Q: What does HSE06 give for half-Heusler yttrium platinum antimonide (temperature: 300)?
A: The lattice thermal conductivity along c at 300 K by the Boltzmann equation in HSE06 is 5.11 W/(m K).

Task: estimate the HSE06 result for TiFeCoAl intermetallic (space group #216) (temperature: 300).
Answer: lattice thermal conductivity along c at 300 K by the Boltzmann equation in HSE06 91.32 W/(m K)